Simulation summary

GGA-PBEsol gives Sn2CGe [P3m1] a compression modulus of 75 GPa.
rev-vdW-DF2 gives MgCdO2 [P4/nmm] a compression modulus of 141 GPa.
GGA-PBEsol predicts that zinc-blende GaSb [F-43m] has a compression modulus of 51 GPa. Measurements on it find a bulk modulus of 56 GPa (zincblende).
r²SCAN predicts that HfZrCN [P4/mmm] has a compression modulus of 257 GPa.
PET-MAD-S 1.6 (machine-learned potential) predicts that Pb2Si3Ge5 [I-4m2] has a compression modulus of 61 GPa.
rev-vdW-DF2 gives PI3 [P63] a compression modulus of 9 GPa.
SevenNet-l3i5 (machine-learned potential) gives ZnSnAl4O8 [C2/m] a compression modulus of 168 GPa.
SevenNet-0 (machine-learned potential) gives GdPtBi [P42/mmc] a compression modulus of 91 GPa.
MACE-MPA-0 (machine-learned potential) predicts that PbSi5C5Sn [P3m1] has a compression modulus of 92 GPa.
PET-MAD-S 1.6+D3(BJ) (machine-learned potential) predicts that Sc5GaN6 [C2/m] has a compression modulus of 209 GPa.
PET-OMat-S (machine-learned potential) gives ZrTi7N8 [C2/m] a compression modulus of 265 GPa.
GGA-PBEsol gives wurtzite AgBr a compression modulus of 37 GPa. Experiment gives AgBr (rock salt, Fm-3m) a bulk modulus of 40.6 GPa (single crystal, from stiffness constants).
PBE+D3(BJ) gives orthorhombic V2O5 [Pmmn] a compression modulus of 63 GPa. In the lab, it shows a bulk modulus of 50 GPa.
MACE-MPA-0 (machine-learned potential) gives HfWNb2O8 [Pmmm] (remark: doubtful: it relaxed to a cell whose proportions differ from the given one's by over 8%) a compression modulus of 190 GPa.
EAM (force field) predicts that FeCo2Pd [C2/m] has a compression modulus of 182 GPa.
MACE-MPA-0 (machine-learned potential) predicts that CaOsS3 [I4/mcm] has a compression modulus of 108 GPa.
GGA-PBE gives rock-salt CdO a compression modulus of 127 GPa. In the lab, CdO (Fm-3m) shows a bulk modulus of 140 GPa.
PET-OMat-S (machine-learned potential) predicts that rock-salt YSe has a compression modulus of 75 GPa. In experiments on it, the bulk modulus is 82 GPa.
DFT-LDA gives W [Im-3m] a compression modulus of 345 GPa. In the lab, it shows a bulk modulus of 323.2 GPa (298 K, isothermal).
r²SCAN gives Pt [Fm-3m] a compression modulus of 274 GPa. In experiments on Pt (Fm-3m), the bulk modulus is 278 GPa (compressibility).
PET-MAD-S 1.6 (machine-learned potential) gives HfZrAs2P2 [Pm] a compression modulus of 114 GPa.
PBE+D3(BJ) gives GaBi [F-43m] (on the lattice of GaSb) a compression modulus of 66 GPa.
PET-MAD-S 1.6 (machine-learned potential) predicts that MgCdZn2S4 [Pm] has a compression modulus of 66 GPa.
GGA-PBE predicts that AlCu [P4/mmm] has a compression modulus of 111 GPa.
GGA-PBE predicts that Heusler ZrCu2Al [Fm-3m] has a compression modulus of 129 GPa.
GGA-PBEsol predicts that GaN [Fm-3m] (keeping the AlN lattice) has a compression modulus of 400 GPa. Measurements on GaN (NaCl type, Fm-3m) find a bulk modulus of 208 GPa (bulk material, high-pressure phase, high-pressure X-ray diffraction).
MACE-MPA-0 (machine-learned potential) gives Pb2TeSe5 [C2/c] a compression modulus of 30 GPa.
MACE-MPA-0 (machine-learned potential) predicts that TiFe2Pd [P4mm] has a compression modulus of 149 GPa.
PET-OMat-S (machine-learned potential) predicts that K3BaSe2I [P4/mmm] has a compression modulus of 19 GPa.
PET-OMat-S (machine-learned potential) predicts that Pb2BiTaS6 [C2/m] has a compression modulus of 59 GPa.
GGA-PBEsol gives HfSiN2O [Cc] a compression modulus of 139 GPa.
GFN1-xTB (tight binding) predicts that TaSi5C6 [P3m1] (remark: doubtful: the cell is unstable against strain in DFT) has a compression modulus of 188 GPa.